First-principles data

Task: estimate the r2SCAN+D3(BJ) result for I at the Te position (next to 2 Hf and 1 Ta) in TaHfTe₄ [P2/m] (1 in 16).
Answer: lattice constant a 6.625 Å, lattice constant b 3.834 Å, lattice constant c 6.847 Å, mean distance from the doped site to its 3 nearest neighbours 2.970 Å and change in volume per atom 1.214 %

Task: estimate the rev-vdW-DF2 result for O substituting for N (site 2 of 2) in BN [P-6m2] (1 in 18).
Answer: lattice constant a 2.511 Å, lattice constant c 6.403 Å, mean distance from the doped site to its 3 nearest neighbours 1.495 Å and change in volume per atom -1.143 %

Q: What does PBE give for vanadium at the Sn position in SnSe₂O₆ [Pa3̄] (1 in 4)?
A: The lattice constant a is 8.313 Å, the mean distance from the doped site to its 6 nearest neighbours is 1.940 Å and the change in volume per atom is -2.534 %.

Q: What does PBEsol give for Al at the Ni position in Ni₄ZrAs₂ [P4₂/mnm] (12.5% Al)?
A: The lattice constant a is 7.069 Å, the lattice constant c is 3.729 Å, the mean distance from the doped site to its 9 nearest neighbours is 2.498 Å and the change in volume per atom is 2.703 %.

Task: estimate the PBEsol result for Hf2TaNbC4 [P2/m].
Answer: lattice constant a 5.529 Å, lattice constant b 3.190 Å, lattice constant c 5.546 Å and β of the conventional cell 109.4 °

Task: estimate the PBEsol result for Al₂Ga₂InAs₅ [Cm].
Answer: lattice constant a 7.047 Å, lattice constant b 4.069 Å and lattice constant c 16.81 Å

Q: What does r²SCAN give for Ti3CN2 [C2/m]?
A: The lattice constant a is 9.534 Å, the lattice constant b is 4.261 Å and the lattice constant c is 6.030 Å.

Task: estimate the PBEsol result for In substituting for Zn (site 3 of 3) in LaYPd5Zn5 [P3m1] (1 in 15).
Answer: lattice constant a 5.319 Å, lattice constant c 8.601 Å, mean distance from the doped site to its 6 nearest neighbours 2.750 Å and change in volume per atom 1.316 %